Computed values

corundum (alumina), defect pair of yttrium incorporated on the aluminum sublattice and yttrium incorporated on the aluminum sublattice, charge -1, spin 1/2, about C1 symmetry, nucleus: O with 3 Al at 1.79 to 1.97 Å and 1 Y at 2.11 Å, 3.25 Å from the atom with the most spin by PBEsol on HSE06 geometries (remark: the sign means little, as η is near 1) → ¹⁷O quadrupole coupling constant -2.89 MHz
monoclinic HfO2 [P21/c], S on O's site next to Sc on Hf's site, charge 0, spin 1/2, on the O site with 3 Hf at a mean 2.08 Å, about C1 symmetry, nucleus: O with 3 Hf at 2.07 to 2.13 Å, 2.62 Å from the atom with the most spin by r2SCAN on HSE06 geometries (remark: this charge is never the stable one) → ¹⁷O quadrupole coupling constant -1.22 MHz, site spin magnetisation (Voronoi-cell integration) 0.026 electrons
monoclinic zirconia [P21/c, no. 14], defect pair of aluminum incorporated on the zirconium sublattice and chlorine incorporated on the oxygen sublattice, charge +1, spin 1/2, on the O site with 3 Zr at a mean 2.09 Å, about C1 symmetry, nucleus: O with 3 Zr at 2.06 to 2.17 Å, 2.65 Å from the atom with the most spin by PBEsol on HSE06 geometries (remark: this charge is never the stable one; the sign means little, as η is near 1) → ¹⁷O quadrupole coupling constant -1.22 MHz